Computed values

At the revPBE level, a sheet of S4 Se1 Sn2 Te3 Zr2 (remark: doubtful) shows a work function of 5.13 eV.

According to HSE06@PBE, a (1 0 0)-oriented surface of germanium(IV) selenide (space group Fdd2) (t$_{film}$ = 9.8 Å) has an ionization potential of 5.98 eV.

At the HSE06@PBE level, SiSn (space group P63mc) shows a theoretical minimum direct band gap of 0.683 eV.

At the PBE level, a (0 1 0)-oriented surface of CdCrTe$_2$ (cadmium chromium telluride) (space group R3m) (t$_{film}$ = 8.9 Å) shows a work function of 4.59 eV.

According to LDA, Pt2 S1 Se1 Te2 (space group P3m1) has a density of states N(E) averaged over approximately E$_F$ ± 0.4 eV of 0.304 states/eV per atom.

At the PBEsol level, a (100) film of tungsten(IV) oxide (~10 Å thick, outermost O replaced by S) shows a work function of 4.72 eV.

According to r²SCAN, a neutral vacancy on the N sublattice (next to 3 Ga and 1 In) in As1 Ga1 In3 N3 (space group P3m1) (vs. pure elements, 32 atoms/cell) has a formation energy E$_f$ of 1.80 eV.

According to PBE+D3(BJ), Pb substituting for Cu in copper aluminium ditelluride (space group R-3m) (1 in every 7 substituted) (remark: doubtful) has a density of states N(E) averaged over approximately E$_F$ ± 0.4 eV of 0.324 states/eV per atom.